crystal; space group; system; method; remark; result; measured
FeB-type TiSi; -; C_i^{0}, supercell of 32 atoms, under titanium-rich conditions; PET-OMAD-S (machine-learned potential); -; E_f 1.31 eV; -
Co2FeAl; P4/mmm; -; EAM (force field); without LO-TO splitting; maximum zone-center phonon frequency (no LO-TO splitting) 320 cm⁻¹; -
Hf2CoPt3Si4; Cm; -; PET-OMat-S (machine-learned potential); -; "G_VRH 63.85 GPa; E_VRH 171.4 GPa; maximum phonon frequency at Γ (simulation cell) 542.9 cm⁻¹"; -
cinnabar-type HgSe; P3121; (10-10) surface, 6.2 Å film; HSE06@PBE; -; calculated band-gap energy 1.71 eV; bulk HgSe (F-43m): band gap = 0.0 eV (zero-gap material)
ordered GaP0.5As0.5; C2/m; (100) slab, thickness t = 19.7 Å; DFT-PBE; -; "average nearest-neighbour interatomic distance 2.391 Å; geometric slab thickness excluding atomic radii 18.31 Å; shortest interatomic distance 2.234 Å"; -
ZrVTe3S5; P1; -; TPSS; doubtful: it includes the strain energy of another functional's geometry; mixing enthalpy with respect to P422 ZrVTe8 and P422 ZrVS8 22.63 meV/atom; -
Ti4NbN5; Immm; -; PET-OMat-S (machine-learned potential); -; mean atomic volume 9.9 A^3/atom; -
YAgPb; P-62m; -; DFT-PBE; -; "a 7.554 Å; cell parameter along the c axis 4.567 Å; calculated density 8.918 g/cm3; average nearest-neighbour interatomic distance 3.008 Å; avg. distance from Pb to its 9 NNs 3.083 Å"; -
Sr2HgSn; I4/mmm; -; BLYP; -; mean atomic volume 34.9 A^3/atom; -
In; Im-3m; (001) slab, thickness t = 9.3 Å; DFT-PBE; doubtful: the k-mesh, or the interpolation on it, may be too coarse; electronic density of states near the Fermi level (within about 0.2 eV) 0.461 states/eV per atom; -
HfSiSe; P4/nmm; neutral Si-on-Se antisite, under -1% of biaxial strain in the (001) plane, 24-atom cell, from the pure elements; PET-MAD-S 1.6 (machine-learned potential); -; E_f 3.03 eV; -
IrO2; P42/mnm; (100) slab, thickness t = 9.1 Å; DFT-PBE; -; electronic density of states near the Fermi level (within about 0.2 eV) 0.758 states/eV per atom; -